S1 Se1 Si1 in Pm, monoclinic; r2SCAN+D3(BJ); energy per atom referenced to the Pbcm-ordered phase with 33% unlike pairs: 2.658 meV/atom